DFT results

compound  space group  system  method  result
PbScIn9Hf(BO3)12  No. 143  -  r2SCAN  ion-clamped dielectric constant (r²SCAN) 3.50
Na2S·5H2O  No. 63  -  r²SCAN+rVV10  self-trapping energy E_ST of a hole 0.65 eV; self-trapped hole level depth 1.59 eV
Gd15TiSi8O40  No. 1  -  HSE06  theoretical electronic band gap E_g with SOC included 3.11 eV
LiAg3Ta4O12  No. 161  neutral vacancy on the oxygen sublattice (VO)  r2SCAN  vacancy-induced change in total magnetic moment 0.00 μ_B
Ni5Pt3 (112) surface  No. 71  -  r2SCAN  specific surface energy 2.0 J m-2
CaWN2  No. 194  -  HSE06  theoretical energy band gap 0.7 eV
SnS2  Pnma  (100) surface  r²SCAN+rVV10  specific surface energy 0.3 J m-2
WFeGe  No. 216  -  r²SCAN+rVV10  B_0 240 GPa
GaAl3O6  No. 7  -  r²SCAN, of the electrons alone, at long wavelengths  refraction index 1.853; double refraction 0.023
Ni2GaSi3  No. 20  -  r2SCAN  density 5.79 g/cm³; energy above the lowest-energy combination of other phases 60 meV atom⁻¹; atomisation energy per atom 4.67 eV/atom; DOS at the Fermi level 0.15 per eV per atom
ScGeV2N2  P63/mmc  -  r2SCAN  volume per atom 12 Å^3/atom
Cu16Zn8Sn7GeTe7Se24S  No. 8  -  mBJ  theoretical Tran–Blaha modified Becke–Johnson (TB-mBJ) electronic band gap 0.34 eV
Ni11Fe2O14  No. 2  -  HSE06  volume per atom 9 Å^3/atom
SrIrO4  No. 60  -  r2SCAN  volume per atom 15 Å^3/atom
Ba8Ru7O24  No. 156  -  r2SCAN  volume per atom 14 Å^3/atom
MgZn2TeSe2  No. 119  -  HSE06  theoretical energy band gap 2.3 eV